{"formula": "tsumoite (bismuth monotelluride)", "case": "+2.4% (0001) biaxial strain", "xc": "PBE+D3(BJ)", "perpendicular strain ε_⊥ along the (0001) normal [%]": -2.710}
{"formula": "Re₂GaCsO₆", "sg": "P4/mmm", "case": "-1% (001) biaxial strain", "xc": "PBEsol", "remark": "doubtful", "net magnetic moment μ [Bohr magnetons per atom]": 0.04}